With optB88-vdW//rev-vdW-DF2, we obtain for the reaction Al(acac)Cl2* → Al(acac)Cl* + Cl* on Al-terminated NiAl(100) (acac: acetylacetonate) (remark: the same calculation in rev-vdW-DF2 missed its lab check) an energy of the transition state relative to the gas-phase reactant of -3.62 eV.

With r2SCAN+rVV10 on rescaled rev-vdW-DF2 geometries, we obtain for atomic O adsorbed as a layer on the Si-terminated (021) face of ZrSi₂ (axes c < a < b, 4.9 O atoms/nm²) (remark: the same calculation in rev-vdW-DF2 missed its lab check on pure metals) a mean adsorption energy per O atom (O taken from gaseous H2O minus H2, negative if exothermic) of -1.32 eV.

Calculations on interstitial Ir in 4H-SiC [P63mc] (4H polytype, charge -1) with r²SCAN yield a Bader charge of C (one atom 2.0 Å from the defect's centre) of -2.37 e, a Bader charge of C (one atom 2.1 Å from the defect's centre) of -2.35 e, a Bader charge of Si (one atom 2.2 Å from the defect's centre) of 2.53 e, a Bader charge of C (mean over 2 atoms 2.2 Å from the defect's centre) of -2.54 e, a Bader charge of Si (mean over 2 atoms 2.3 Å from the defect's centre) of 2.63 e and a Bader charge of Si (mean over 2 atoms 2.4 Å from the defect's centre) of 2.72 e.

With r²SCAN, we obtain for a Ga atom (bonded to 4 O; 3.65 Å from the defect) at an O vacancy (charge 0; the missing O was bonded to 2 Ga and 2 Zn; nearest metals Zn at 1.5 Å, Ga at 1.5 Å, Zn at 2.3 Å, Ga at 2.3 Å and Ga at 3.5 Å) in amorphous In-Ga-Zn oxide (In:Ga:Zn = 1:3:2) (remark: such values missed their lab check; a learned potential made the glass) a quadrupole coupling C_Q of ⁷¹Ga of -15.3 MHz and a field-gradient asymmetry η of 0.86.

With rev-vdW-DF2, we obtain for AlH(CH₃)₂* dissociation to Al(CH₃)₂* + H* on the (100) face of Al-terminated RuAl carrying 11.2 CO per nm² (in-plane cell area 1.07 nm²) (remark: the surface itself rearranges; the layer rearranges into a higher form than its reference, and a lower one may exist) a Al-H distance in the transition state (breaking bond) of 2.22 Å, a magnitude of the transition state's imaginary frequency (rigid slab) of 93 cm-1, a net Bader charge on the adsorbate in the transition state of 0.14 e and a zero-point correction to the forward barrier of 0.03 eV.

With rev-vdW-DF2, we obtain for the reaction Ru(dmpd)2* → Ru(dmpd)* + dmpd* on Ru(0001) precovered with 1.3 dmpd per nm² (1.59 nm² cell, dmpd: 2,4-dimethylpentadienyl) (remark: this method missed its lab check on clean surfaces' barriers; any barrier to entering the layer is left out; the saddle is mainly another motion than the bond's breaking) an energy of the transition state relative to the gas-phase reactant of 0.12 eV.

Calculations on the NO adsorbate on Rh(111) with an existing adlayer of 1.9 C5H4Me per nm² (in-plane cell area 1.57 nm²) with rev-vdW-DF2 (remark: this method missed its lab check on clean surfaces; the clean surface's cell may differ in width) yield a change in adsorption energy from the clean surface (positive if weaker) of -0.10 eV.

With LAK on r2SCAN geometries, we obtain for an O atom (bonded to 3 In and 1 Zn at 1.95 to 2.28 Å) in amorphous In-Ga-Zn oxide (In:Ga:Zn = 3:1:1) (defect-free, quenched sample 6) (remark: such values missed their lab check; a learned potential made the glass) a quadrupole coupling C_Q of ¹⁷O of 2.24 MHz.

Calculations on an N atom (in H3N2; bonded to H and N, and to Ge of the surface) of the adsorbed product of the step N2H4 → NHNH2* + H* (N2H4 dissociates at a bond to H) on bare Ge(100) p(2×2) surface with tilted dimers (coverage 0.78 × 10¹⁴ cm⁻²) with r2SCAN on r2SCAN+rVV10 geometries (remark: the product may have lower forms) yield a Bader charge of N (ground state) of -0.89 e, a Bader charge of N (with the core hole, counting its charge) of -0.85 e and an adsorbate's gain of Bader electrons with the core hole (which overstates the charge transfer) of 0.42.

With r²SCAN, we obtain for Co in place of Al at the coincident-lattice interface between the Al-terminated (001) face of θ-CuAl₂ and the N-terminated (0001) face of WC-type TaN (solute replacing Al, d = 2.6 Å from the interface plane, solute density 1/1.08 nm⁻², coincidence cell 3:15, twist 15°, ε(TaN) = 0.1%, -3.7%) (remark: not checked against measurements; an idealized interface, with no sites tried inside the TaN) a segregation energy from a substitutional site in bulk CuAl2 (negative if bound) of -0.72 eV.

With HSE06, we obtain for Sc_Ga–Fe_Ga in hexagonal gallium nitride (charge 0, spin 5/2, about C1 symmetry, nucleus: Ga with 4 N at 1.94 to 1.95 Å, 3.16 Å from the atom with the most spin, mean of 2 alike) a quadrupole coupling eQVzz/h of ⁶⁹Ga of 2.71 MHz, a field-gradient asymmetry η of 0.59, a net spin on the atom (in its Voronoi cell) of 0.009 electrons, a net s spin on the atom (in its PAW sphere) of 0.002 electrons, a net p spin on the atom (in its PAW sphere) of 0.004 electrons and a net d spin on the atom (in its PAW sphere) of 0.004 electrons.

Calculations on an extra S atom in amorphous TiN (mean over cells, without zero-point energy) with PBEsol on rescaled r2SCAN geometries (remark: not checked against measurements; a site's energy may be too low, if the glass itself settled; a most stable site has a host atom moved to another place, and a lower one may have been missed; an unconverged hop may be higher; one hop may have a higher saddle; for H in metallic glasses such barriers are mostly above the measured ones; a learned potential made the glass) yield an activation energy of diffusion of 4.86 eV.

With HSE06, we obtain for C on Ga's site with added H near the interface of Al2O3 on GaN(0001) (5.9 Å deep in GaN, interface 1, Ga-face (0001) GaN/Al₂O₃) (remark: one site in one model; not checked against measurements) a binding energy (positive if bound) relative to a free H atom (charge 0 before and after) of 3.52 eV and a binding energy (positive if bound) relative to a free H atom (Fermi level at the CBM of GaN) of 3.47 eV.

Calculations on Cd impurity in nickel monosilicide [Pnma] (element-rich limits at μ_i = μ_i(pure element) or where a vacancy formation energy reaches zero, other compounds neglected) with RPBE on r2SCAN geometries (remark: the same calculation in r2SCAN missed its lab check; this route is in doubt) yield an equilibrium activation energy of diffusion by Si vacancies, from its most stable site (Ni-rich) of 1.90 eV and an equilibrium activation energy of diffusion by Si vacancies, from its most stable site (Si-rich) of 2.82 eV.

With r2SCAN+rVV10 on rescaled r2SCAN geometries, we obtain for a Pᵢ center in tungsten carbide [P6̄m2] (additional low-lying site, P in 3-fold C coordination, offset by 1.68 Å from the nearest unrelaxed C position) (remark: not checked against measurements; the small cell strains the interstitial, raising its energy) a relative energy (above r2SCAN's most stable site, which has P next to 6 W and 9 C, host C displaced off the lattice sites; without zero-point energy) of 0.18 eV.

Calculations on an extra Ag atom in hydrogenated amorphous silicon carbide (SiC:H) with 42% H (Fermi level at mid-gap) with r2SCAN+rVV10 on r2SCAN geometries (remark: not checked against measurements; the glass is a bond-switching model; no lower charge was tried) yield a most stable charge state of -1 e.

With CCSD(T) with measured sublimation enthalpies, we obtain for the reaction 3 MoO2Br2(g) + 2 Si2H6(g) → Mo(s) + 2 MoOBr3(g) + 4 SiO(g) + 6 H2(g) a reaction enthalpy at 298 K of 3.92 eV.

With r2SCAN+rVV10, we obtain for the reaction P=O + HCl → P(Cl)-OH of one molecule with one P=O bond in phosphosilicate glass with one P to eight Si (modelled as Si32P4O74) (at one 1.45 Å bond picked as typical, with the attacked P bonded to O at 1.45, O at 1.57, O at 1.58 and O at 1.58 Å, and the double bond's O to 1 P, in the product) (remark: the glass is a bond-switching model) a distance from the attacked P to the double bond's O of 1.62 Å, a distance from the attacked P to the molecule's Cl of 2.06 Å, a distance from the molecule's Cl to the transferred H of 2.36 Å and a distance from the double bond's O to the transferred H of 0.98 Å.

With RPBE on r2SCAN+rVV10 geometries, we obtain for a shorted capacitor of polar (Pca21) ZrO2 (001) between B-ended ZrB2(0001) electrodes (8 cation planes thick, AlB2-type ZrB2 strained to fit the film, abrupt single-domain model, polarization counted from cubic fluorite) (remark: the same calculation in r2SCAN+rVV10 missed its lab check; includes any change in the interface's bonding) a change in the electron barrier on polarization switching (pointing away from the electrode minus toward it) of -0.48 eV.

With r2SCAN + harmonic transition-state theory, we obtain for diffusion of interstitial helium in vanadium disilicide [P6₂22] (along the slowest direction, in the (001) plane) (remark: not checked against measurements; rough, as the barrier is comparable to kT; most of the impurity would be trapped at vacancies, so a measured diffusivity would be lower; reaching this path from the most stable site may cost more) a log10 of the diffusivity in m²/s (100 °C) of -11.5, a log10 of the diffusivity in m²/s (400 °C) of -9.6, a log10 of the diffusivity in m²/s (800 °C) of -8.7, an activation energy of diffusion (Arrhenius slope at 400 °C) of 0.32 eV and a log10 of the diffusion prefactor D0 in m²/s (400 °C) of -7.1.

With RPBE on r2SCAN geometries, we obtain for a Si_Au center in purple plague [Fm3̄m] (element-rich limits at μ_i = μ_i(pure element) or where a vacancy formation energy reaches zero, other compounds neglected) (remark: not checked against measurements) a solution energy (Au-rich, Si from bulk Si) of 1.51 eV and a solution energy (Al-rich, Si from bulk Si) of 0.26 eV.

With r2SCAN on r2SCAN+rVV10 geometries, we obtain for a Si atom (bonded to 3 H, and to Ir of the surface) of intact adsorbed SiH3 on Ir(111), with a quarter layer of O in fcc hollows (2×2) (coverage 0.98 per nm²) (remark: at best metastable, as a reacted form is lower) a Bader charge of Si (ground state) of 2.38 e, a Bader charge of Si (with the core hole, counting its charge) of 1.25 e and an adsorbate's gain of Bader electrons with the core hole (which overstates the charge transfer) of 1.06.

With vdW-DF2, we obtain for CO2 adsorbed on θ-TaN(0001), with a full layer of NH in the places of the next N (coverage 1.12 per nm², intact) (remark: not checked against measurements; an idealized termination) an adsorption energy (negative if bound) of -0.18 eV.

Calculations on an O atom (bonded to 3 In and 1 Zn; 3.19 Å from the defect) at an O vacancy with one H 3.7 Å away (charge +1; as H on metal; the missing O was bonded to 3 In and 1 Zn; the metals nearest to the vacant site are Zn at 1.6 Å, In at 2.1 Å, In at 2.6 Å, Zn at 3.0 Å and In at 3.0 Å) in amorphous InGaZnO_x (In/Ga/Zn molar ratio 5/1/3) with r²SCAN (remark: not checked against measurements; a learned potential made the glass; without the cell's charged background, about 0.2 eV higher per unit of positive charge; with the core hole its sign may differ) yield an initial-state O 1s binding-energy shift (relative to its element's mean in the defect-free film) of 0.33 eV and an initial-state O 1s binding-energy shift (relative to the same atom without the defect) of -0.01 eV.

With RPBE on r2SCAN+rVV10 geometries, we obtain for isolated Mg atom on a suspended pristine InSe monolayer (remark: not checked against measurements; may not be converged; a lower state that displaces an atom of the sheet isn't counted) a barrier to pass through the sheet from its deepest site of 1.13 eV.

Calculations on diffusion of the Nb_Ta-v_Ta complex in bcc tantalum (path: the lowest for long-range travel) with PBEsol (remark: a rival form or path lies close; this method missed its lab check) yield a migration volume (positive if pressure raises the barrier) of 0.5 Å³, a slope of the migration barrier with tensile biaxial strain in the (110) plane (minimum over orientations) of -58 meV/%, a slope of the migration barrier with tensile biaxial strain in the (110) plane (maximum over orientations) of 43 meV/%, a slope of the migration barrier with tensile strain under uniaxial stress along [100] (minimum over orientations) of -3 meV/% and a slope of the migration barrier with tensile strain under uniaxial stress along [100] (maximum over orientations) of 0 meV/%.

With RPBE on r2SCAN geometries, we obtain for a La_Al center in copper dialuminide [I4/mcm] (element-rich limits at μ_i = μ_i(pure element) or where a vacancy formation energy reaches zero, other compounds neglected) (remark: not checked against measurements) a solution energy (Cu-rich, La from bulk La) of -0.33 eV and a solution energy (Al-rich, La from bulk La) of -0.10 eV.

With r2SCAN+rVV10, we obtain for a surface Ti atom (bonded to 8 Si, and to N and Zr of the adsorbate; 0.2 Å above the adsorbate-free surface's top heavy atom) beside reacted ZrCp(NMe2)3 (split into C9H17N2Zr (on Si and Ti) and C2H6N (on Ti)) on bare C54-phase TiSi₂(001) (coverage 0.64 × 10¹⁴ cm⁻²) (remark: the thin slab distorts; the surface is metastable, as it has a lower form; other products may be lower) a shortest bond length Ti-Si of 2.69 Å, a longest bond length Ti-Si of 2.96 Å, a bond length Ti-N (to the adsorbate) of 2.01 Å and a bond length Ti-Zr (to the adsorbate) of 3.52 Å.

Calculations on the post-reactive complex for Mo(CH₃)Cl₃ + Al(CH₃)₃ → Mo(CH₃)₂Cl₂ + Al(CH₃)₂Cl (ligand exchange, gas phase) (2S+1 = 3) with PW6B95-D3(BJ)//ωB97X-D3(BJ) (remark: not checked against measurements) yield an enthalpy at 298 K relative to the separated reactants of -135.7 kJ/mol.

Calculations on the band of the O-C stretch of CH3 bonded to O (the 3rd highest in wavenumber of 3 such; one mode per cell) at the reacting site after the step O-H* + Hf(OMe)4 → O-Hf(OMe)3* + MeOH on α-cristobalite SiO₂(101) slab bearing 4.9 single silanols (≡Si-OH) per square nanometer of surface (in-plane cell area of 1.6 nm²) with rev-vdW-DF2 (remark: not checked against measurements; the product may have lower forms) yield an infrared intensity (per cell, field normal to the surface) of 6.8 km/mol.

With r2SCAN on r2SCAN+rVV10 geometries, we obtain for a surface Ta atom (bonded to 6 O; 3.8 Å below the adsorbate-free surface's top heavy atom) beside intact adsorbed HfCl4 on amorphous Ta₂O₅ with a surface OH density of 4.7 nm⁻² (coverage 0.79 × 10¹⁴ cm⁻²) (remark: one small patch, and a learned potential made the glass; the surface is metastable, as it has a lower form) a Bader charge of Ta (ground state) of 2.93 e and a Bader charge of Ta (with the core hole, counting its charge) of 2.82 e.

With PBEsol on HSE06 geometries, we obtain for a Ti_Ga center in zinc blende gallium arsenide (charge 0, spin 1/2, about D2d symmetry, nucleus: As with 4 Ga at 2.45 to 2.46 Å, 6.18 Å from the atom with the most spin, mean of 4 alike) (remark: a mean over unlike nuclei or directions; another electronic state than HSE06's; the isotropic part lacks core polarization; in a test radical the isotropic part was over 25% off the all-electron value) an isotropic ⁷⁵As hyperfine coupling a of 4.35 MHz and an axial ⁷⁵As hyperfine coupling b (A∥ = a + 2b) of -0.25 MHz.